Calculated properties

Pb adatom on free-standing 1H-MoS2 monolayer with a θ = 21.8° 5-7 tilt GB featuring S-S bonds by RPBE on r²SCAN+rVV10 geometries (remark: the same calculation in r2SCAN+rVV10 missed its lab check) -> E_ads at the most favorable site, referenced to the isolated atom, positive for binding 1.62 eV, ETS (through-sheet penetration, free atom = 0) 1.76 eV, energy of the lowest-energy site referenced to the adatom on the pristine sheet -1.03 eV, transition-state energy for passing through the sheet, relative to an adatom on the pristine sheet 2.35 eV
Cl⁻ formation from gaseous SbCl3(NH3) by electron-induced ion-pair dissociation, leaving SbCl2(NH3)⁺ by B2GP-PLYP-D3(BJ)//ωB97X-D3(BJ) (remark: not checked against measurements) -> thermochemical threshold at 0 K 6.39 eV
hydroxylated monoclinic HfO2(-111), with 2.3 terminal OH and 2.3 bridging OH per nm², surface Hf atom (bonded to 6 O, and to O of the adsorbate; 1.6 Å below the adsorbate-free surface's top heavy atom; one of 2 alike) beside the adsorbed product of the step O-H* + Hf(OMe)4 → O-Hf(OMe)3* + MeOH, coverage 0.76 per nm² by HSE06 ΔSCF on r²SCAN+rVV10 geometries (remark: its lab check passed, but had no case like this; its calibration, in a metal, may not carry over; the product may have lower forms; less sure for a transition metal in a compound) -> Hf 4f7/2 core ionization energy (relative to the vacuum level of the surface with no adsorbate, calibrated using one experimental peak) 21.49 eV
amorphous Al2O3 with 7.2 OH groups/nm², C atom (in C6H19AlN3; bonded to 3 H and N; C-N 1.48 Å; one of 2 alike) of reacted Al(NMe2)3 (turned into C6H19AlN3 (with H from the slab, on Al and O)), coverage 0.90 per nm² by PBEsol ΔSCF on r²SCAN+rVV10 geometries (remark: not checked against measurements; one small patch, and a learned potential made the glass; the surface is metastable, as it has a lower form; other products may be lower) -> C 1s binding energy shift relative to C bonded to 3 H and N in gas-phase Al(NMe2)3 0.71 eV